Simulation summary

Crystal	System	Functional	Remark	Segregation energy from its most stable site in bulk Mo (negative if bound) [eV]
B diffusion along the Σ11 (332)[1-10] symmetric tilt grain boundary in bcc Mo	-	r2SCAN	this method missed its lab check	-2.37
N diffusion along the coincidence interface of Mo(110) with bcc Ta(110)	near-coincidence match 9:8, rotated through 19.5°, Ta layer strained in plane by 1.1% and 1.1%	PBEsol	the same calculation in r2SCAN missed its lab check; an idealized interface; metastable, as the host can rebuild around the defect; the defect probably lies lower away from the interface; an atom of the conductor has entered the other material	-1.90